Ti3Mo3Co7 [R3m], biaxially strained by +1.5% in the (11-20) plane, cell otherwise fixed by r2SCAN -> average nearest-neighbor distance 2.473 Å, distance from titanium to the closest atom in its first coordination shell 2.554 Å, longest Ti–X distance (X = first-shell neighbor) 2.922 Å
CoAg2Cu [P2/m], biaxially strained by +1.6% in the (010) plane, cell otherwise fixed by PBEsol -> average nearest-neighbor distance 2.663 Å, distance from cobalt to the closest atom in its first coordination shell 2.663 Å, longest Co–X distance (X = first-shell neighbor) 2.764 Å